First-principles data

formula	symmetry	case	method	remark	lowest principal value of the elastic dipole (positive if it expands the crystal) (charge -1, Fermi level at the valence band top) [eV]	middle principal value of the elastic dipole (positive if it expands the crystal) (charge -1, Fermi level at the valence band top) [eV]	highest principal value of the elastic dipole (positive if it expands the crystal) (charge -1, Fermi level at the valence band top) [eV]
α-aluminium oxide	R-3c	complex of silicon at the aluminum position and yttrium at the aluminum position, minimum-energy configuration at every charge state	DD-r²SCAN	not checked against measurements	31.2	45.7	45.7